YZr2N3 (I4/mmm) by HSE06 (remark: doubtful: it includes the strain energy of another functional's geometry) => E_form -1.82 eV/atom
Fe₃Pt₂Pd (P4/mmm) by PBEsol+DMFT => maximum long-time d-shell magnetic moment in the paramagnetic phase 2.739 μB, largest unscreened (instantaneous) d-shell local moment 2.908 μB